Computed values

Nb3Fe8Ni (R3m, no. 160) by r2SCAN + SOC -> μ_orb of Ni (spins ∥ c) 0.087 μ_B, orbital moment per Ni atom (M ∥ a) 0.094 μ_B
Fe5Co3 (Immm) by r2SCAN -> nearest-neighbour Fe–Co distance 2.45 angstrom
Gd2H4S (R-3m, no. 166) by r2SCAN -> m_h* (ab plane) 0.19 mₑ, effective mass of holes in the c direction 10 mₑ
CeHfV2O6 (P1, no. 1) by r2SCAN+U shifted to the HSE06 gap -> long-wavelength refractive index 2.17, electronic part of the relative permittivity (ε_el) 4.72, refractive index at 589 nm 2.45, long-wavelength refractive-index anisotropy 0.119, birefringence at a wavelength of 589 nm 0.498, photon energy hν at the 1 per micron onset of direct absorption 2.12 eV
Ba3LaNb2O9 (P-3m1) by HSE06 -> largest magnitude of the magnetisation integrated over one Nb-centred atomic sphere 0.19 μ_B
Pd9PtSb2 (P4/mmm, no. 123) by r2SCAN -> DOS(E_F) 0.59 per eV per atom
LiPdPt6 (Fm-3m, no. 225) by r2SCAN -> Im ε_inter at ħω = 3 eV 10, Im ε_inter at ħω = 5 eV 4.7
CsZn2SbBr8 (R-3, no. 148) by r2SCAN+rVV10 -> ab-plane effective electron mass 0.65 mₑ, electron effective mass along c 7.5 mₑ